formula  symmetry  method  remark  formation energy [eV/atom]
Ag2GeS2Te  Imm2, orthorhombic  HSE06  -  -0.26
CaCu2Ge  P63/mmc  OFR2  doubtful: it includes the strain energy of another functional's geometry  -0.28
W4Pt4AgAu3  I4mm, tetragonal  SCAN+rVV10  doubtful: it includes the strain energy of another functional's geometry  -0.16
Rb4InGa5  Imm2, orthorhombic  SCAN+rVV10  doubtful: it includes the strain energy of another functional's geometry  -0.21